Calculated properties

rev-vdW-DF2 predicts that the band of the symmetric Zn-O stretch of O bonded to Al and two Zn (one mode per cell) at the reacting site after the step AlMe2* → AlMe* + Me* (earlier: AlMe3 monomer dissociates at its bond to Me) on clean a-InGaZnO₄ (supercell cross-section 1.2 nm²) (remark: not checked against measurements; one small patch, and a learned potential made the glass; the product may have lower forms; less sure, as it couples to atoms that were held) has an IR band intensity per simulation cell (electric field along the surface normal) of 5.5 km/mol.

PBEsol gives the band of the C-C stretch of CH2 bonded to C and Si (mixed with the C-C stretch of CH3 bonded to C; rock of CH3 bonded to C; one mode per cell) at the reacting site after the step O-H* + O-Si(nPr)Cl2* → (O)2Si(nPr)Cl* + HCl (earlier: Si(nPr)Cl3 binds at O-H and loses Cl as HCl) on SiO₂ (amorphous, surface OH: 4.1 nm⁻²) (supercell cross-section 1.5 nm²) (remark: not checked against measurements; one small patch, and a learned potential made the glass; the product may have lower forms) an IR band intensity per simulation cell (electric field along the surface normal) of 0.4 km/mol.

PBEsol gives the band of the C-H stretch of CH2 bonded to C and three Ru (the lower in wavenumber of 2 such; one mode per cell) at the reacting site before the step Et* + H* → C2H6 (earlier: C2H6 dissociates at a bond to H) on adsorbate-free Ru(0001) (supercell cross-section 1.0 nm²) (remark: not checked against measurements) an IR band intensity per simulation cell (electric field along the surface normal) of 3.0 km/mol.

r2SCAN+rVV10 predicts that the band of the Si-H stretch of SiH bonded to three Si (5 modes per cell) at the reacting site before the step Si-H* + Ir(acac)3 → Si-Ir(acac)2* + Hacac on (2×1)-reconstructed Si(100) surface with each dimer atom capped by a single H (supercell cross-section 1.2 nm²) (remark: not checked against measurements) has an IR band intensity per simulation cell (electric field along the surface normal) of 89 km/mol.

PBEsol gives the band of the symmetric Si-C stretch of CH3 bonded to Si (one mode per cell) at the reacting site after the step SiMe3Cl → SiMe3* + Cl* on bare monoclinic HfO2(-111) (1.3 nm² cell) (remark: not checked against measurements; the product may have lower forms) an IR band intensity per simulation cell (electric field along the surface normal) of 0.5 km/mol.

rev-vdW-DF2 gives the band of the rock of NH2 bonded to Si (the higher in wavenumber of 2 such; one mode per cell) at the reacting site after the step N-H* + Hf(NMe2)4 → N-Hf(NMe2)3* + HNMe2 on a-Si₃N₄ with 4.3 NH₂ sites/nm² and 4.3 NH sites/nm² (supercell cross-section 1.2 nm²) (remark: not checked against measurements; one small patch, and a learned potential made the glass; the product may have lower forms) an IR band intensity per simulation cell (electric field along the surface normal) of 13 km/mol.

r2SCAN+rVV10 gives the band of the antisymmetric C-H stretch of CH3 bonded to O (2 modes per cell) at the reacting site before the step OMe* + H* → MeOH (earlier: MeOH dissociates at a bond to H) on adsorbate-free Rh(111) (supercell cross-section 1.0 nm²) (remark: not checked against measurements) an IR band intensity per simulation cell (electric field along the surface normal) of 0.0 km/mol.

r2SCAN+rVV10 predicts that the band of the antisymmetric N-C stretch of CH3 bonded to N (mixed with the rock of CH3 bonded to N; the higher in wavenumber of 2 such; one mode per cell) at the reacting site before the step SiMe3* → SiMe2* + Me* (earlier: SiMe3(NMe2) dissociates at its bond to NMe2) on bare Al(111) (1.1 nm² cell) (remark: not checked against measurements) has an IR band intensity per simulation cell (electric field along the surface normal) of 0.0 km/mol.